Computed values

When La3In (I4/mmm) is calculated with r2SCAN, the total magnetic moment per atom is 0.17 Bohr magnetons per atom.
When La3RuSb (Pnma) is calculated with r²SCAN+rVV10, the cell volume per atom is 29.9 Å³ per atom.
When AgCu2MnS4 (No. 121) is calculated with r2SCAN, the fractional change in magnetic moment per fractional change in volume is 1.93 and the hydrostatic bulk modulus is 70.9 GPa.
We ran r2SCAN on Cu2Ag2Au5 (No. 12) and found that its reflectivity at 450 nm is 52 %, its reflectivity at 550 nm is 66 %, its reflectivity at 633 nm is 75 % and its reflectivity at 650 nm is 78 %.